Calculated properties

Within GGA-PBEsol, a (001) slab of Ag1 Hf1 (about 13 Å thick, with titanium in place of the outermost hafnium) is found to have a density of states within about 0.2 eV of the Fermi level of 0.720 states/eV per atom, a spin polarisation near the Fermi level of 39.24 % and a largest spin moment on one atom of 1.046 μB. Within LAK, a neutral missing Al atom (VAl) (site 2 of 3) in Al1 As2 Ga1 (space group P3m1) (vs. pure elements, 36 atoms/cell) (remark: doubtful: it includes the strain energy of another functional's geometry) is found to have a formation energy of 4.36 eV.